DFT results

| Compound | Case | Theory | Remark | ¹¹⁵In quadrupolar coupling constant C_Q [MHz] |
|---|---|---|---|---|
| InGaZnO$_4$ in a low-density amorphous state at 5.53 g/cm³ | In atom (bonded to 6 O; 3.40 Å from the defect) at interstitial H (charge -1; as H on metal; nearest metals In at 1.8 Å, In at 2.0 Å, In at 3.3 Å, Zn at 3.4 Å and Ga at 3.4 Å) | LAK on r2SCAN geometries | such values missed their lab check, which had only other elements; a learned potential made the glass; usually not the lowest form at this charge; the sign means little, as η is near 1 | 196 |